Calculated properties

AgLaPb (11-20) (space group P6_3mc), 4.9 Å thick film
functional: r2SCAN+SOC
ionization energy: 3.80 eV

Na2TlAs (space group P21/m), (010) surface, 11.3 Å film
functional: HSE06
ionization energy: 3.63 eV

F2Fe, (001) slab, with a thickness of about 10 Å
functional: r²SCAN
remark: not the ground state; doubtful: the result may owe much to the strain of another method's geometry
ionization energy: 4.98 eV

BrHK2O (0 1 0) (space group P2_1/m), 4.2 Å thick film
functional: r²SCAN
ionization energy: 5.22 eV